beta-Nb2N, B_N defect (site 2 of 2), doped with 16.7% boron | DFT (PBEsol) | DOS within ~0.4 eV of EF: 0.402 states/eV per atom